DFT-r2SCAN predicts that BaGa2Sn2 (I4/mmm) has a states at the Fermi level per eV per atom of its element (Ba 5d) of 0.24, a states at the Fermi level per eV per atom of its element (Ga 4s) of 0.052, a states at the Fermi level per eV per atom of its element (Ga 4p) of 0.19, a states at the Fermi level per eV per atom of its element (Sn 5s) of 0.064 and a states at the Fermi level per eV per atom of its element (Sn 5p) of 0.34.